Computed values

Calculations on the (010) facet of CoPd₅SiB (Pmc2₁) with r2SCAN yield a surface formation energy of 1.59 J/m².